Task: estimate the HSE06 + SOC result for Cd<sub>5</sub>SeTe<sub>4</sub> (space group No. 156).
Answer: undoped carriers of each sign (600 K) 1.7e+15 per cm³ and undoped carriers of each sign (900 K) 6.3e+16 per cm³